Calculated properties

Q: What does PET-OMAD-S (machine-learned potential) give for AlAu₂Y (space group Fm3̄m, #225)?
A: The volume is 19.1 Å³/atom.

Q: What does PET-OMat-S (machine-learned potential) give for Au₃Li₄ (space group Immm, #71)?
A: The shear modulus (Hill average) is 18.19 GPa, the Young's modulus (Hill average) is 48.85 GPa, the Poisson's ratio (Hill average) is 0.343, the longitudinal speed of sound in a polycrystal is 2.817 km/s, the transverse speed of sound in a polycrystal is 1.378 km/s and the elastic Debye temperature is 185.5 K.

Task: estimate the HSE06 result for Bi₃GaS₃Te₃ (space group Pm, #6) (-1.2% isotropic strain within the (001) plane).
Answer: onset of strong absorption (10 per μm) 2.029 eV, reflectance at 589 nm 44.98 %, refractive index at 589 nm 4.983, extinction coefficient at 589 nm 0.655, refractive index at 193 nm 0.928 and extinction coefficient at 193 nm 1.817

Q: What does PBEsol give for BaCu₂EuF₂Se₂ (space group P4mm, #99)?
A: The magnetic moment is 0.87 μB/atom.

Experiment gives Br3Sc (R-3) an optical gap of 3.5 eV (p to d band edge, approximate, optical absorption).
Q: What does LDA give for Br₃Sc (space group P6₃/m, #176)?
A: The calculated band gap is 2.24 eV.

Task: estimate the HSE06 result for FeMn₅ (space group Cmmm, #65).
Answer: magnetic moment 3.97 μB/atom

Task: estimate the LDA result for BaGa₄O₈Sr (space group P1, #1) (remark: doubtful: it includes the strain energy of another functional's geometry).
Answer: formation energy -2.53 eV/atom

Task: estimate the PBEsol result for La2CuN3 (space group Immm).
Answer: lowest optical phonon at the zone centre (negative if imaginary) 114.6 cm⁻¹

Q: What does LDA give for AgMn₂S₄Sn (space group I4̄2m, #121) (remark: doubtful: it includes the strain energy of another functional's geometry)?
A: The formation energy is -0.32 eV/atom.

Task: estimate the r²SCAN result for IrLaO₆Sb (space group P312, #149) (-1.5% isotropic strain within the (0001) plane).
Answer: reflectance at 589 nm 15.04 %, refractive index at 589 nm 2.265, extinction coefficient at 589 nm 0.053, refractive index at 193 nm 2.446 and extinction coefficient at 193 nm 1.186

Q: What does PBEsol+D3 give for Hg₅MgS₆ (space group C222, #21) (remark: doubtful: it includes the strain energy of another functional's geometry)?
A: The formation energy is -0.45 eV/atom.

Q: What does PBEsol give for PbGeAs2 (space group I-42d) (on the lattice of CdGeAs2)?
A: The density of states within about 0.2 eV of the Fermi level is 0.472 states/eV per atom.

Task: estimate the HSE06 result for CNRb (space group Pmmn, #59).
Answer: bulk modulus 14 GPa

Q: What does PET-MAD-S 1.6 (machine-learned potential) give for C₃Si₂Zr₅ (space group R3̄m, #166) (fixed Zr₅Ga₂C₃ cell)?
A: The bulk modulus is 134 GPa.

Task: estimate the revTPSS result for C₁₁H₇AuIN (space group P1̄, #2) (P = 4 GPa).
Answer: calculated smallest direct gap 2.297 eV

Task: estimate the r²SCAN result for N₂NbSc (space group P3̄m1, #164).
Answer: volume 11.0 Å³/atom